DFT results

- Co in P63/mmc, Ta on Co's site at the basal ⟨a⟩ edge dislocation, Burgers vector 1/3⟨11-20⟩, line along ⟨1-100⟩, glide plane (0001), one defect per 8.7 Å of line: r2SCAN on RPBE geometries (remark: this method missed its lab check in other metals; this method wrongly puts fcc cobalt below hcp) binding energy to the dislocation (positive = attractive) 0.32 eV
- cubic Cu in Fm-3m, no. 225, Cu-site Os impurity at the edge dislocation (b = 1/2⟨110⟩), Burgers vector 1/2⟨110⟩, line along ⟨112⟩, glide plane (111), one defect per 8.7 Å of line: RPBE on PBEsol geometries (remark: the same calculation in r2SCAN missed its lab check) binding energy to the dislocation (positive = attractive) -0.04 eV
- cubic Si in Fd-3m, no. 227, tungsten interstitial at the Lomer edge dislocation, Burgers vector 1/2⟨110⟩, line along ⟨110⟩, glide plane (001), core structure: 5/7 ring, one defect per 15.4 Å of line: r2SCAN meta-GGA (remark: this method missed its lab check; the crystal between the cell's cores is strongly sheared) binding energy to the dislocation (positive = attractive) at a Fermi level 0.21 eV above the VBM 1.06 eV, binding energy to the dislocation (positive = attractive) at a Fermi level 0.54 eV above the VBM 1.06 eV
- SiC in P63mc, C vacancy at the C core of the basal 90° Shockley partial, 4H polytype, Burgers vector 1/3⟨1-100⟩, line along ⟨11-20⟩, glide plane (0001), core structure: glide set, with the double-period reconstruction, one defect per 12.3 Å of line: HSE06 on r2SCAN geometries (remark: the same calculation in r2SCAN missed its lab check in Si) defect–dislocation binding energy at midgap E_F, q = 0 at the core and q = +2 in the bulk, positive for attraction 3.32 eV, E_b to the dislocation (q = +2, E_b > 0 attractive) 1.50 eV, E_b to the dislocation (q = +1, E_b > 0 attractive) 2.54 eV, E_b to the dislocation (q = 0, E_b > 0 attractive) 3.59 eV, E_b to the dislocation (q = -2, E_b > 0 attractive) 4.07 eV
- cubic Ge in Fd-3m, no. 227, substitutional B on the Ge site at the 30° Shockley partial dislocation, Burgers vector 1/6⟨112⟩, line along ⟨110⟩, glide plane (111), core structure: glide set, with its core atoms paired along the line, one defect per 16.1 Å of line: dielectric-dependent r2SCAN hybrid on r2SCAN geometries (remark: the same calculation in r2SCAN missed its lab check in Si; an electronic state is unsure) E_b to the dislocation (q = -1, E_b > 0 attractive) 0.25 eV
- C in Fd-3m, B on C's site at the 90° Shockley partial, Burgers vector 1/6⟨112⟩, line along ⟨110⟩, glide plane (111), core structure: glide set, with the double-period reconstruction, one defect per 10.1 Å of line: HSE06 on r2SCAN geometries (remark: the same calculation in r2SCAN missed its lab check in Si) binding energy to the dislocation (positive = attractive) at a Fermi level 0.01 eV above the VBM 1.16 eV, binding energy to the dislocation (positive = attractive) at a Fermi level 4.81 eV above the VBM 0.92 eV
- cubic GaAs in F-43m, no. 216, Cu_i at the As-terminated core of the 30° Shockley partial, Burgers vector 1/6⟨112⟩, line along ⟨110⟩, glide plane (111), core structure: glide set, with its core atoms paired along the line, one defect per 16.0 Å of line: HSE06 on r2SCAN geometries (remark: the same calculation in r2SCAN missed its lab check in Si; includes the potential of a charged line, which depends on the cell) binding energy to the dislocation (positive = attractive) at a Fermi level 0.12 eV above the VBM 0.04 eV, binding energy to the dislocation (positive = attractive) at a Fermi level 0.93 eV above the VBM 1.63 eV
- cubic GaP in F-43m, no. 216, Ge_P at the perfect screw dislocation, Burgers vector 1/2⟨110⟩, line along ⟨110⟩, core structure: glide set, reconstructed with a double period, one defect per 15.4 Å of line: HSE06 on r2SCAN geometries (remark: the same calculation in r2SCAN missed its lab check in Si) binding energy to the dislocation (positive = attractive) at a Fermi level 0.4 eV above the VBM 1.40 eV, binding energy to the dislocation (positive = attractive) at a Fermi level 1.74 eV above the VBM 0.73 eV
- cubic Mo in Im-3m, no. 229, substitutional Ru (Mo site) at the 1/2⟨111⟩ dislocation of screw character, Burgers vector 1/2⟨111⟩, line along ⟨111⟩, one defect per 8.1 Å of line: r2SCAN on PBEsol geometries (remark: this method missed its lab check in other metals) binding energy to the dislocation (positive = attractive) 0.55 eV
- AlN in P63mc, Ga on Al's site at the threading mixed (a+c) dislocation, Burgers vector 1/3⟨11-23⟩, line along [0001], glide plane (1-100), lowest core structure found, one defect per 10.0 Å of line: HSE06 on r2SCAN geometries (remark: the same calculation in r2SCAN missed its lab check in Si; may not be converged with the cell's size) binding energy to the dislocation (positive = attractive) at a Fermi level 1.35 eV above the VBM 0.29 eV, binding energy to the dislocation (positive = attractive) at a Fermi level 4.15 eV above the VBM 1.73 eV
- cubic W in Im-3m, no. 229, oxygen interstitial at a screw dislocation with Burgers vector b = 1/2⟨111⟩, Burgers vector 1/2⟨111⟩, line along ⟨111⟩, one defect per 8.2 Å of line: r2SCAN on PBEsol geometries (remark: this method missed its lab check) binding energy to the dislocation (positive = attractive) 1.83 eV
- GaN in P63mc, In on Ga's site at the threading mixed (a+c) dislocation, Burgers vector 1/3⟨11-23⟩, line along [0001], glide plane (1-100), lowest core structure found, one defect per 10.4 Å of line: HSE06 on r2SCAN geometries (remark: the same calculation in r2SCAN missed its lab check in Si; may not be converged with the cell's size; the clean core glided as it trapped holes) binding energy to the dislocation (positive = attractive) at a Fermi level 1 eV above the VBM 1.10 eV, binding energy to the dislocation (positive = attractive) at a Fermi level 2.79 eV above the VBM 1.10 eV
- cubic Rh in Fm-3m, no. 225, fluorine interstitial at an edge dislocation with Burgers vector b = 1/2⟨110⟩, Burgers vector 1/2⟨110⟩, line along ⟨112⟩, glide plane (111), one defect per 9.3 Å of line: r2SCAN on PBEsol geometries (remark: this method missed its lab check in other metals) binding energy to the dislocation (positive = attractive) 2.28 eV
- cubic Ir in Fm-3m, no. 225, H interstitial at the 60° 1/2⟨110⟩ dislocation, Burgers vector 1/2⟨110⟩, line along ⟨110⟩, glide plane (111), one defect per 8.1 Å of line: RPBE on PBEsol geometries (remark: the same calculation in r2SCAN missed its lab check in other metals) binding energy to the dislocation (positive = attractive) 0.53 eV
- InP in F-43m, interstitial H at the P core of the 90° Shockley partial, Burgers vector 1/6⟨112⟩, line along ⟨110⟩, glide plane (111), core structure: glide set, with the double-period reconstruction, one defect per 16.7 Å of line: r2SCAN meta-GGA (remark: this method missed its lab check in Si; includes the potential of a charged line, which depends on the cell) defect–dislocation binding energy at midgap E_F, q = -1 at the core and q = +1 in the bulk, positive for attraction 0.74 eV, E_b to the dislocation (q = +1, E_b > 0 attractive) 0.29 eV, E_b to the dislocation (q = -1, E_b > 0 attractive) 1.78 eV
- hexagonal Ru in P6_3/mmc, no. 194, Co at an Ru lattice site, (0001)⟨11-20⟩ edge dislocation,, Burgers vector 1/3⟨11-20⟩, line along ⟨1-100⟩, glide plane (0001), one defect per 9.3 Å of line: r2SCAN on PBEsol geometries (remark: this method missed its lab check in other metals) binding energy to the dislocation (positive = attractive) 0.77 eV